DFT results

vacuum-separated ZrO2 (111) slab containing 6 cation planes and constructed from the non-centrosymmetric orthorhombic structure (space group Pca2_1), c-polarized, +P face with 1 extra OH⁻ and −P face with 1 extra H⁺, doped 2 Al for Zr with 1 O vacancy per 46 Å² cell, dopants central; r2SCAN+rVV10 (remark: not checked against measurements; sensitive to the arrangement of H; its sign can depend on which middle layer the dopants took); change on doping in the vacuum-level step (polarization's positive face minus polarization's negative face) 0.28 eV